Calculated properties

## bare W(110) versus amorphous Si3N4 with 4.3 NH2 and 4.3 NH per nm², initial uptake of MoCl5 after the inhibitor acetylacetone (enol) (100 Pa; a full layer wherever it stays), precursor at 10 Pa
transition-state theory on optB88-vdW//r2SCAN+rVV10 (no better than guessing on published processes) results
remark: r2SCAN+rVV10 missed its lab check on sticking probabilities; first steps on ideal surfaces, not a film's selectivity; one patch of a glass that a learned potential made; the limits are for a further step that takes 1 s or no time; the slab has a lower form; this approach missed its lab check on selectivity; uptake on Si3N4 may be too high; uptake on W(110) is rough
lower limit of log10 of the uptake rate on W(110) over that on Si3N4 (250 °C): 25.5
lower limit of log10 of the uptake rate on W(110) over that on Si3N4 (400 °C): 17.1
lower limit of log10 of the uptake rate on W(110) over that on Si3N4 (550 °C): 11.9
upper limit of log10 of the uptake rate on W(110) over that on Si3N4 (250 °C): 51.3
upper limit of log10 of the uptake rate on W(110) over that on Si3N4 (400 °C): 40.1
upper limit of log10 of the uptake rate on W(110) over that on Si3N4 (550 °C): 32.9